Calculated properties

When WS2:Nb (N_Nb = 10^20.56 cm⁻³, T_growth = 650 °C, anion share = 0.3) is calculated with VASP (PBEsol with hybrid band edges) (remark: an upper limit), the log₁₀(compensating charge density/cm⁻³) is 12.